DFT results

formula; case; method; remark; result
gaseous Ir(Me-amd)(C2H4); name: (N,N'-dimethylacetamidinato)(ethylene)iridium; ωB97M-V//ωB97X-D3(BJ); -; change in the cation's energy on relaxing from the neutral's geometry -0.31 eV
gaseous GeF2; name: difluorogermylene; ωB97M-V//ωB97X-D3(BJ); -; "change in the cation's energy on relaxing from the neutral's geometry -0.32 eV; change in the anion's energy on relaxing from the neutral's geometry -0.17 eV"
gaseous IrCl(NH2); name: amidochloroiridium; ωB97M-V//ωB97X-D3(BJ); a ground state's spin is unsure; change in the cation's energy on relaxing from the neutral's geometry -0.17 eV
gaseous GeOI2; name: diiodooxogermanium; ωB97M-V//ωB97X-D3(BJ); -; "change in the cation's energy on relaxing from the neutral's geometry -0.42 eV; change in the anion's energy on relaxing from the neutral's geometry -1.20 eV"